Simulation summary

The (100) facet of LaGa3 (C2/m) (film 10.9 angstroms in thickness) was studied in DFT-r2SCAN, where its mean distance to the nearest neighbour equals 2.729 Å, its distance between the film's outermost nuclei equals 9.064 Å and its shortest distance between two atoms equals 2.573 Å. The (001) facet of Hf2TaGe6 (C222) (film 13.8 angstroms in thickness) was studied in HSE03, where its work function equals 3.84 eV.